Computed values

| Crystal | Symmetry | System | Method | Remark | Result |
|---|---|---|---|---|---|
| dinickel silicide | #62 | freestanding 1.05-nm-thick (001)-oriented thin film, 18 atomic layers, both faces Ni-terminated and cut 0.64 Å above the next Si layer, 300 K, current along [100] | PBEsol on rescaled r²SCAN geometries | not checked against measurements | ballistic conductance per width 5.84 G₀/nm; ballistic conductance per cross-sectional area 0.431 ×10¹⁵ S/m²; ratio to the bulk's ballistic conductance per area 0.628; ratio to the bulk's conductivity (at the same constant relaxation time) 0.469 |
| Pd2Al3 | #164 | freestanding 0.44-nm-thick (10-10)-oriented thin film, 4 atomic layers, both faces Al-terminated, 300 K, current along [1-210] | r2SCAN | not checked against measurements; very sensitive to the Fermi level | ballistic conductance per width 2.71 G₀/nm; ballistic conductance per cross-sectional area 0.478 ×10¹⁵ S/m²; ratio to the bulk's ballistic conductance per area 0.889; ratio to the bulk's conductivity (at the same constant relaxation time) 0.538 |
| zirconium trialuminide | #139 | freestanding 2.8-nm-thick (001)-oriented thin film, D023 structure, 19 atomic layers, both faces Al-terminated and cut 2.14 Å above the next Al/Zr layer, 300 K, current along [110] | PBEsol on rescaled r²SCAN geometries | not checked against measurements | ballistic conductance per width (Fermi level shifted by -0.2 eV) 14.7 G₀/nm; ballistic conductance per width (Fermi level shifted by -0.1 eV) 15.5 G₀/nm; ballistic conductance per width (Fermi level shifted by +0.1 eV) 17.3 G₀/nm; ballistic conductance per width (Fermi level shifted by +0.2 eV) 18.5 G₀/nm |
| titanium disilicide | #70 | freestanding 2.98-nm-thick (001)-oriented thin film, with a the shortest axis and c the longest, 14 atomic layers, with 5.1 H atoms/nm² adsorbed in an ordered layer on the top face, 300 K, current along [1-10] | RPBE on rescaled r²SCAN geometries | not checked against measurements | ballistic conductance per width 17.6 G₀/nm; ballistic conductance per cross-sectional area 0.451 ×10¹⁵ S/m²; ratio to the bulk's ballistic conductance per area 0.736; ratio to the bulk's conductivity (at the same constant relaxation time) 0.540; ratio to the clean film's ballistic conductance (along the same crystal direction) 0.963 |
| niobium monophosphide | #109 | freestanding 0.66-nm-thick (112)-oriented thin film, 6 atomic layers, unlike faces with the top one Nb-terminated, with 3.4 O atoms/nm² adsorbed in an ordered layer on the top face, 300 K, current along [1-10] | r2SCAN | not checked against measurements | ballistic conductance per width 1.91 G₀/nm; ballistic conductance per cross-sectional area 0.225 ×10¹⁵ S/m²; ratio to the bulk's ballistic conductance per area 3.41; ratio to the bulk's conductivity (at the same constant relaxation time) 1.13 |
| Cu3Al | #59 | freestanding 1.47-nm-thick (100)-oriented thin film, with the a axis shorter than b, 7 atomic layers, 300 K, current along [001] | RPBE on rescaled r²SCAN geometries | not checked against measurements | ballistic conductance per width 15.6 G₀/nm; ballistic conductance per cross-sectional area 0.806 ×10¹⁵ S/m²; ratio to the bulk's ballistic conductance per area 0.861; ratio to the bulk's conductivity (at the same constant relaxation time) 0.769 |
| iridium monosilicide | #62 | freestanding 1.66-nm-thick (101)-oriented thin film, 24 atomic layers, both faces Ir-terminated and cut 0.21 Å above the next Si layer, 300 K, current along [010] | r2SCAN | not checked against measurements; magnetic here, unlike the bulk, perhaps spuriously; functionals differ widely on its moments | ballistic conductance per width (Fermi level shifted by -0.2 eV) 11.4 G₀/nm; ballistic conductance per width (Fermi level shifted by -0.1 eV) 12.9 G₀/nm; ballistic conductance per width (Fermi level shifted by +0.1 eV) 12.7 G₀/nm; ballistic conductance per width (Fermi level shifted by +0.2 eV) 12.8 G₀/nm |
| Os2Al3 | #139 | freestanding 2.2-nm-thick (110)-oriented thin film, 10 atomic layers, 300 K, current along [1-1-1] | RPBE on rescaled r²SCAN geometries | not checked against measurements | ballistic conductance per width 8.76 G₀/nm; ballistic conductance per cross-sectional area 0.305 ×10¹⁵ S/m²; ratio to the bulk's ballistic conductance per area 1.02; ratio to the bulk's conductivity (at the same constant relaxation time) 0.673 |
| tantalum mononitride | #225 | freestanding 3.08-nm-thick (100)-oriented thin film, 14 atomic layers, 300 K, current along [011] | RPBE on rescaled r²SCAN geometries | not checked against measurements; partly reconstructed from the ideal cut | ballistic conductance per width 59.2 G₀/nm; ballistic conductance per cross-sectional area 1.48 ×10¹⁵ S/m²; ratio to the bulk's ballistic conductance per area 0.914; ratio to the bulk's conductivity (at the same constant relaxation time) 0.765 |
| hafnium mononitride | #225 | freestanding 1.35-nm-thick (100)-oriented thin film, 6 atomic layers, 300 K, current along [001] | PBEsol on rescaled r²SCAN geometries | not checked against measurements | ballistic conductance per width (Fermi level shifted by -0.2 eV) 15.3 G₀/nm; ballistic conductance per width (Fermi level shifted by -0.1 eV) 15.0 G₀/nm; ballistic conductance per width (Fermi level shifted by +0.1 eV) 14.8 G₀/nm; ballistic conductance per width (Fermi level shifted by +0.2 eV) 14.9 G₀/nm |
| scandium trialuminide | #221 | freestanding 3.07-nm-thick (111)-oriented thin film, 13 atomic layers, with 3.5 O atoms/nm² adsorbed in an ordered layer on the top face, 300 K, current along [1-21] | PBEsol on rescaled r²SCAN geometries | not checked against measurements | ballistic conductance per width (Fermi level shifted by -0.2 eV) 15.5 G₀/nm; ballistic conductance per width (Fermi level shifted by -0.1 eV) 14.7 G₀/nm; ballistic conductance per width (Fermi level shifted by +0.1 eV) 14.1 G₀/nm; ballistic conductance per width (Fermi level shifted by +0.2 eV) 14.3 G₀/nm |
| Mo3Si | Pm-3n | free-standing 1.12 nm thick (110) film, 13 atomic layers, both faces Si-terminated, 300 K, current along [1-10] | PBEsol + non-self-consistent spin-orbit coupling on rescaled r²SCAN geometries | not checked against measurements | ballistic conductance per width 6.07 G₀/nm; ballistic conductance per cross-sectional area 0.421 ×10¹⁵ S/m²; ratio to the bulk's ballistic conductance per area 0.552; ratio to the bulk's conductivity (at the same constant relaxation time) 0.286 |
| Pt2Al3 | P-3m1 | free-standing 3.11 nm thick (0001) film, 30 atomic layers, both faces Al-terminated and cut 0.97 Å above the next Pt layer, 300 K, current along [11-20] | PBEsol on rescaled r²SCAN geometries | not checked against measurements | ballistic conductance per width (Fermi level shifted by -0.2 eV) 20.5 G₀/nm; ballistic conductance per width (Fermi level shifted by -0.1 eV) 20.1 G₀/nm; ballistic conductance per width (Fermi level shifted by +0.1 eV) 17.8 G₀/nm; ballistic conductance per width (Fermi level shifted by +0.2 eV) 16.6 G₀/nm |
| Co | P63/mmc | free-standing 2.98 nm thick (10-10) film, 28 atomic layers, both faces Co-terminated and cut 0.71 Å above the next layer, 300 K, current along [0001] | r²SCAN on rescaled PBEsol geometries | not checked against measurements; a lower magnetic state may have been missed | ballistic conductance per width (Fermi level shifted by -0.2 eV) 41.0 G₀/nm; ballistic conductance per width (Fermi level shifted by -0.1 eV) 41.8 G₀/nm; ballistic conductance per width (Fermi level shifted by +0.1 eV) 44.4 G₀/nm; ballistic conductance per width (Fermi level shifted by +0.2 eV) 45.8 G₀/nm |
| triniobium aluminide | #223 | freestanding 1.09-nm-thick (111)-oriented thin film, 15 atomic layers, both faces Al-terminated, 300 K, current along [10-1] | RPBE on rescaled r²SCAN geometries | not checked against measurements | ballistic conductance per width (Fermi level shifted by -0.2 eV) 3.78 G₀/nm; ballistic conductance per width (Fermi level shifted by -0.1 eV) 3.48 G₀/nm; ballistic conductance per width (Fermi level shifted by +0.1 eV) 2.85 G₀/nm; ballistic conductance per width (Fermi level shifted by +0.2 eV) 2.62 G₀/nm |
| ZrSi2 | Cmcm | free-standing 0.99 nm thick (010) film, 6 atomic layers, both faces Si-terminated and cut 2.14 Å above the next Zr layer, 300 K, current along [100] | r2SCAN | not checked against measurements | ballistic conductance per width 11.4 G₀/nm; ballistic conductance per cross-sectional area 0.892 ×10¹⁵ S/m²; ratio to the bulk's ballistic conductance per area 2.69; ratio to the bulk's conductivity (at the same constant relaxation time) 1.71 |
| niobium metal | #229 | freestanding 1.17-nm-thick (110)-oriented thin film, 5 atomic layers, with 6.4 H atoms/nm² adsorbed in an ordered layer on the top face, 300 K, current along [001] | PBEsol on rescaled r²SCAN geometries | not checked against measurements | ballistic conductance per width 22.5 G₀/nm; ballistic conductance per cross-sectional area 1.50 ×10¹⁵ S/m²; ratio to the bulk's ballistic conductance per area 0.759; ratio to the bulk's conductivity (at the same constant relaxation time) 0.663; ratio to the clean film's ballistic conductance (along the same crystal direction) 0.896 |
| AuAl2 | Fm-3m | free-standing 2.34 nm thick (110) film, 11 atomic layers, 300 K, current along [001] | RPBE on rescaled r²SCAN geometries | not checked against measurements | ballistic conductance per width (Fermi level shifted by -0.2 eV) 19.4 G₀/nm; ballistic conductance per width (Fermi level shifted by -0.1 eV) 19.0 G₀/nm; ballistic conductance per width (Fermi level shifted by +0.1 eV) 17.2 G₀/nm; ballistic conductance per width (Fermi level shifted by +0.2 eV) 17.4 G₀/nm |
| nickel | #225 | freestanding 1.73-nm-thick (100)-oriented thin film, 10 atomic layers, 300 K, current along [011] | PBEsol | not checked against measurements; a lower magnetic state may have been missed | ballistic conductance per width 36.2 G₀/nm; ballistic conductance per cross-sectional area 1.62 ×10¹⁵ S/m²; ratio to the bulk's ballistic conductance per area 0.851; ratio to the bulk's conductivity (at the same constant relaxation time) 0.806; share of the ballistic conductance in the majority spin channel 32 % |
| TaC | Fm-3m | free-standing 0.63 nm thick (110) film, 4 atomic layers, 300 K, current along [001] | r2SCAN | not checked against measurements | ballistic conductance per width 5.27 G₀/nm; ballistic conductance per cross-sectional area 0.647 ×10¹⁵ S/m²; ratio to the bulk's ballistic conductance per area 0.687; ratio to the bulk's conductivity (at the same constant relaxation time) 0.345 |
| osmium monosilicide | #221 | freestanding 2.97-nm-thick (111)-oriented thin film, 35 atomic layers, both faces Si-terminated, 300 K, current along [10-1] | RPBE on rescaled r²SCAN geometries | not checked against measurements | ballistic conductance per width (Fermi level shifted by -0.2 eV) 18.7 G₀/nm; ballistic conductance per width (Fermi level shifted by -0.1 eV) 16.6 G₀/nm; ballistic conductance per width (Fermi level shifted by +0.1 eV) 14.6 G₀/nm; ballistic conductance per width (Fermi level shifted by +0.2 eV) 13.3 G₀/nm |
| OsAl | Pm-3m | free-standing 2.33 nm thick (110) film, 11 atomic layers, 300 K, current along [1-10] | PBEsol on rescaled r²SCAN geometries | not checked against measurements | ballistic conductance per width 28.3 G₀/nm; ballistic conductance per cross-sectional area 0.940 ×10¹⁵ S/m²; ratio to the bulk's ballistic conductance per area 0.686; ratio to the bulk's conductivity (at the same constant relaxation time) 0.505 |
| niobium disilicide | #180 | freestanding 0.79-nm-thick (10-10)-oriented thin film, 11 atomic layers, both faces Si-terminated and cut 0.66 Å above the next Si layer, 300 K, current along [1-210] | PBEsol on rescaled r²SCAN geometries | not checked against measurements | ballistic conductance per width 2.38 G₀/nm; ballistic conductance per cross-sectional area 0.235 ×10¹⁵ S/m²; ratio to the bulk's ballistic conductance per area 0.653; ratio to the bulk's conductivity (at the same constant relaxation time) 0.434 |
| niobium monoarsenide | #109 | freestanding 1.13-nm-thick (112)-oriented thin film, 10 atomic layers, unlike faces with the top one Nb-terminated, with 3.2 O atoms/nm² adsorbed in an ordered layer on the top face, 300 K, current along [1-10] | PBEsol on rescaled r²SCAN geometries | not checked against measurements; functionals differ widely on its moments | ballistic conductance per width 1.73 G₀/nm; ballistic conductance per cross-sectional area 0.120 ×10¹⁵ S/m²; ratio to the bulk's ballistic conductance per area 1.94; ratio to the bulk's conductivity (at the same constant relaxation time) 0.557; ratio to the clean film's ballistic conductance (along the same crystal direction) 0.487 |
| tantalum monoarsenide | #109 | freestanding 1.17-nm-thick (001)-oriented thin film, 8 atomic layers, unlike faces with the top one Ta-terminated, with 8.4 H atoms/nm² adsorbed in an ordered layer on the top face, 300 K, current along the more conductive in-plane <100> axis | PBEsol on rescaled r²SCAN geometries | not checked against measurements | ballistic conductance per width 7.00 G₀/nm; ballistic conductance per cross-sectional area 0.466 ×10¹⁵ S/m²; ratio to the bulk's ballistic conductance per area 11.5; ratio to the bulk's conductivity (at the same constant relaxation time) 8.54 |
| PtAl | #198 | freestanding 0.73-nm-thick (100)-oriented thin film, 6 atomic layers, both faces Al/Pt-terminated and cut 0.92 Å above the next Al/Pt layer, with 4.2 Cl atoms/nm² adsorbed in an ordered layer on the top face, 300 K, current along the less conductive in-plane <100> axis | PBEsol on rescaled r²SCAN geometries | not checked against measurements | ballistic conductance per width (Fermi level shifted by -0.2 eV) 3.64 G₀/nm; ballistic conductance per width (Fermi level shifted by -0.1 eV) 3.48 G₀/nm; ballistic conductance per width (Fermi level shifted by +0.1 eV) 3.77 G₀/nm; ballistic conductance per width (Fermi level shifted by +0.2 eV) 3.80 G₀/nm |
| aluminium | #225 | freestanding 0.69-nm-thick (111)-oriented thin film, 3 atomic layers, 300 K, current along [10-1] | RPBE on rescaled r²SCAN geometries | not checked against measurements | ballistic conductance per width (Fermi level shifted by -0.1 eV) 11.3 G₀/nm |
| molybdenum monophosphide | #187 | freestanding 0.65-nm-thick (11-20)-oriented thin film, 4 atomic layers, with 5.6 Cl atoms/nm² adsorbed in an ordered layer on the top face, 300 K, current along [0001] | PBEsol on rescaled r²SCAN geometries | not checked against measurements; functionals differ widely on its moments; the adsorbed atoms are so close that they probably repel and overlap | ballistic conductance per width (Fermi level shifted by -0.2 eV) 4.07 G₀/nm; ballistic conductance per width (Fermi level shifted by -0.1 eV) 4.35 G₀/nm; ballistic conductance per width (Fermi level shifted by +0.1 eV) 4.40 G₀/nm; ballistic conductance per width (Fermi level shifted by +0.2 eV) 5.20 G₀/nm |
| Al3Ir | #194 | freestanding 1.2-nm-thick (10-10)-oriented thin film, 10 atomic layers, both faces Al-terminated, 300 K, current along [0001] | PBEsol + non-self-consistent spin-orbit coupling on rescaled r²SCAN geometries | not checked against measurements; partly reconstructed from the ideal cut | ballistic conductance per width 2.39 G₀/nm; ballistic conductance per cross-sectional area 0.154 ×10¹⁵ S/m²; ratio to the bulk's ballistic conductance per area 0.407; ratio to the bulk's conductivity (at the same constant relaxation time) 0.179 |
| ruthenium monoaluminide | #221 | freestanding 1.12-nm-thick (111)-oriented thin film, 13 atomic layers, both faces Al-terminated, with 6.5 O atoms/nm² adsorbed in an ordered layer on the top face, 300 K, current along [10-1] | r2SCAN | not checked against measurements | ballistic conductance per width (Fermi level shifted by -0.2 eV) 12.1 G₀/nm; ballistic conductance per width (Fermi level shifted by -0.1 eV) 11.8 G₀/nm; ballistic conductance per width (Fermi level shifted by +0.1 eV) 9.95 G₀/nm; ballistic conductance per width (Fermi level shifted by +0.2 eV) 9.34 G₀/nm |
| TaSi2 | P6222 | free-standing 0.78 nm thick (10-10) film, 11 atomic layers, both faces Si-terminated and cut 0.66 Å above the next Si layer, 300 K, current along [0001] | RPBE on rescaled r²SCAN geometries | not checked against measurements | ballistic conductance per width 3.46 G₀/nm; ballistic conductance per cross-sectional area 0.340 ×10¹⁵ S/m²; ratio to the bulk's ballistic conductance per area 1.02; ratio to the bulk's conductivity (at the same constant relaxation time) 0.551 |
| Al2Sc | #227 | freestanding 1.53-nm-thick (111)-oriented thin film, 13 atomic layers, both faces Al-terminated and cut 1.64 Å above the next Sc layer, 300 K, current along [1-21] | RPBE on rescaled r²SCAN geometries | not checked against measurements | ballistic conductance per width (Fermi level shifted by -0.2 eV) 10.5 G₀/nm; ballistic conductance per width (Fermi level shifted by -0.1 eV) 9.11 G₀/nm; ballistic conductance per width (Fermi level shifted by +0.1 eV) 7.93 G₀/nm; ballistic conductance per width (Fermi level shifted by +0.2 eV) 6.50 G₀/nm |